At the r2SCAN meta-GGA level, Ba2NiRhN2 (Pmmm) shows a mean atomic volume of 19.5 A^3/atom.
At the r2SCAN+rVV10 level, monoclinic Li2Ge3ON4 (#4) shows a mean atomic volume of 10.8 A^3/atom.